First-principles data

CdMn2Br6 in P-31m / r2SCAN+U+rVV10 / energy of formation -1.2 eV/atom
CuAl0.233Rh0.767O2 in R-3m, random alloy / r2SCAN meta-GGA / energy of formation -1.1 eV/atom
UOBr$_{2}$ in Cm / r2SCAN+rVV10 / energy of formation -2.4 eV/atom; vs experiment: UOBr2 (phase not stated): formation enthalpy = -240.2 kcal/mol, or -2.604 eV/atom (298 K)
La$_{0.375}$Ca$_{0.625}$VO$_{3}$ in Pnma, random mixed crystal / r2SCAN+U / energy of formation -3.1 eV/atom
Hg$_{5}$TeSe$_{4}$ in P3m1 / r2SCAN+rVV10 / energy of formation -0.2 eV/atom
Ag$_{0.5}$Cu$_{0.5}$CrSe$_{2}$ in R3m, random mixed crystal / r2SCAN meta-GGA / energy of formation -0.6 eV/atom
LaPd$_{2}$Ge$_{2}$ in I4/mmm / r2SCAN meta-GGA / energy of formation -0.9 eV/atom
V$_{5}$Al$_{2}$C$_{3}$ in R$\bar{3}$m / r2SCAN meta-GGA / energy of formation -0.6 eV/atom
Sr$_{3}$Al$_{4}$O$_{9}$ in P$\bar{1}$ / r2SCAN meta-GGA / energy of formation -3.3 eV/atom
NiSb$_{2}$O$_{4}$ in P4$_{2}$/mbc / r2SCAN+U / energy of formation -1.4 eV/atom
Zr$_{3}$Ta$_{2}$C$_{5}$ in R$\bar{3}$m / r2SCAN meta-GGA / energy of formation -0.9 eV/atom
Sr$_{2}$Cu$_{3}$ in P$\bar{3}$m1 / r2SCAN+rVV10 / energy of formation 0.0 eV/atom
monoclinic Nb$_{12}$O$_{29}$ / r2SCAN meta-GGA / energy of formation -2.9 eV/atom
Nb$_{0.375}$Zr$_{0.625}$O$_{2}$ in P2$_{1}$/c, random mixed crystal / r2SCAN meta-GGA / energy of formation -3.3 eV/atom
SrMn7O12 in Im-3 / r2SCAN+U / energy of formation -2.2 eV/atom
Sn$_{2}$P$_{2}$O$_{7}$ in C2/c / r2SCAN+rVV10 / energy of formation -2.1 eV/atom